According to MACE-MPA-0 (machine-learned potential), AgZn3InTe5 (space group P1) has a Hill shear modulus of 16.84 GPa, a VRH-averaged elastic modulus E of 44.54 GPa, a Voigt-Reuss-Hill Poisson ratio ν_VRH of 0.323, a polycrystalline longitudinal elastic wave velocity vl of 3.416 km/s, a vt (polycrystal) of 1.748 km/s and a θD^el of 183.9 K. At the GGA-PBEsol level, PdZn2 (space group P4/mmm) shows a Hill shear modulus of 29.82 GPa, a VRH-averaged elastic modulus E of 81.87 GPa, a highest Gamma-point phonon wavenumber of the calculated cell of 281.8 cm^-1, a Voigt-Reuss-Hill Poisson ratio ν_VRH of 0.372, a polycrystalline longitudinal elastic wave velocity vl of 4.350 km/s and a vt (polycrystal) of 1.961 km/s. At the LDA level, pyrite-type MgSe2 shows a Hill shear modulus of 32.22 GPa, a VRH-averaged elastic modulus E of 81.87 GPa, a single-crystal elastic constant C11 of 106.5 GPa, a single-crystal elastic constant C12 of 35.92 GPa and a single-crystal elastic constant C44 of 30.33 GPa. At the PET-MAD-S 1.6 (machine-learned potential) level, Nb4AuZnC2 (space group P-6m2) shows a Hill shear modulus of 66.29 GPa, a VRH-averaged elastic modulus E of 175.7 GPa, a single-crystal elastic constant C11 of 254.9 GPa, a single-crystal elastic constant C12 of 102.4 GPa, a single-crystal elastic constant C13 of 142.1 GPa and a single-crystal elastic constant C33 of 227.3 GPa. According to PET-OMat-S (machine-learned potential), SrMg6Al2 (space group P4/mmm) has a Hill shear modulus of 17.15 GPa, a VRH-averaged elastic modulus E of 44.42 GPa, a single-crystal elastic constant C11 of 58.54 GPa, a single-crystal elastic constant C12 of 18.71 GPa, a single-crystal elastic constant C13 of 32.32 GPa and a single-crystal elastic constant C33 of 41.22 GPa. At the PET-MAD-S 1.6 (machine-learned potential) level, Al6N2P3As (space group P3m1) shows a Hill shear modulus of 52.07 GPa, a VRH-averaged elastic modulus E of 132.5 GPa, a single-crystal elastic constant C11 of 155.2 GPa, a single-crystal elastic constant C12 of 61.93 GPa, a single-crystal elastic constant C13 of 54.21 GPa and a single-crystal elastic constant C33 of 233.6 GPa. According to PET-OMat-S (machine-learned potential), Zr3Au2Cd (space group P4/mmm) has a Hill shear modulus of 27.40 GPa, a VRH-averaged elastic modulus E of 75.63 GPa, a single-crystal elastic constant C11 of 111.8 GPa, a single-crystal elastic constant C12 of 98.79 GPa, a single-crystal elastic constant C13 of 95.89 GPa and a single-crystal elastic constant C33 of 151.7 GPa. According to GGA-PBEsol, ordered RbIn0.5Ga0.5H2 (space group Amm2) has a Hill shear modulus of 9.69 GPa, a VRH-averaged elastic modulus E of 24.56 GPa, a Voigt-Reuss-Hill Poisson ratio ν_VRH of 0.267, a polycrystalline longitudinal elastic wave velocity vl of 2.943 km/s and a vt (polycrystal) of 1.658 km/s. According to PET-OMAD-S (machine-learned potential), Y3ScS4 (space group Pm-3m) has a Hill shear modulus of 43.52 GPa, a VRH-averaged elastic modulus E of 114.2 GPa, a highest Gamma-point phonon wavenumber of the calculated cell of 321.3 cm^-1, an E_mix (ref. ScS and YS, both Fm-3m) of 26.21 meV atom⁻¹, a Voigt-Reuss-Hill Poisson ratio ν_VRH of 0.311 and a polycrystalline longitudinal elastic wave velocity vl of 5.845 km/s. At the MACE-MPA-0 (machine-learned potential) level, ordered Ga0.4In0.4Al0.2N (space group R-3m) shows a Hill shear modulus of 88.81 GPa, a VRH-averaged elastic modulus E of 231.4 GPa, a single-crystal elastic constant C11 of 342.7 GPa, a single-crystal elastic constant C12 of 149.7 GPa, a single-crystal elastic constant C13 of 95.88 GPa and a single-crystal elastic constant C33 of 393.9 GPa. According to SevenNet-l3i5 (machine-learned potential), Ti3Ir2ZnGaAl2 (space group Amm2) has a Hill shear modulus of 40.36 GPa, a VRH-averaged elastic modulus E of 110.6 GPa, a Voigt-Reuss-Hill Poisson ratio ν_VRH of 0.370, a polycrystalline longitudinal elastic wave velocity vl of 4.770 km/s, a vt (polycrystal) of 2.165 km/s and a θD^el of 292.3 K. According to PET-OMAD-S (machine-learned potential), ordered AlAs0.5Sb0.5 (space group P-4m2) has a Hill shear modulus of 32.51 GPa, a VRH-averaged elastic modulus E of 82.10 GPa, a single-crystal elastic constant C11 of 106.8 GPa, a single-crystal elastic constant C12 of 23.61 GPa, a single-crystal elastic constant C13 of 42.93 GPa and a single-crystal elastic constant C33 of 86.14 GPa. At the SevenNet-l3i5 (machine-learned potential) level, TiMoNi (space group Fmmm) (remark: doubtful: it relaxed to a cell whose proportions differ from the given one's by over 8%) shows a Hill shear modulus of 34.67 GPa, a VRH-averaged elastic modulus E of 97.81 GPa, a Voigt-Reuss-Hill Poisson ratio ν_VRH of 0.411, a polycrystalline longitudinal elastic wave velocity vl of 5.407 km/s, a vt (polycrystal) of 2.104 km/s and a θD^el of 292.5 K. At the optB88-vdW level, LiCuSc2S4 (space group I-42m) shows a Hill shear modulus of 9.94 GPa, a VRH-averaged elastic modulus E of 28.10 GPa, a single-crystal elastic constant C11 of 67.92 GPa, a single-crystal elastic constant C12 of 52.87 GPa and a single-crystal elastic constant C13 of 46.81 GPa. According to rVV10, SrKTlO2 (space group C2/m) has a Hill shear modulus of 20.90 GPa, a VRH-averaged elastic modulus E of 52.85 GPa, a highest Gamma-point phonon wavenumber of the calculated cell of 415.7 cm^-1, an E_mix (ref. SrTl2O2 and SrK2O2, both R-3m) of -128.6 meV atom⁻¹, a Voigt-Reuss-Hill Poisson ratio ν_VRH of 0.264 and a polycrystalline longitudinal elastic wave velocity vl of 3.393 km/s. At the PET-OMat-S (machine-learned potential) level, LaAlPAs (space group Cm) shows a Hill shear modulus of 14.15 GPa, a VRH-averaged elastic modulus E of 39.14 GPa, a Voigt-Reuss-Hill Poisson ratio ν_VRH of 0.383, a polycrystalline longitudinal elastic wave velocity vl of 4.176 km/s, a vt (polycrystal) of 1.816 km/s and a θD^el of 205.3 K.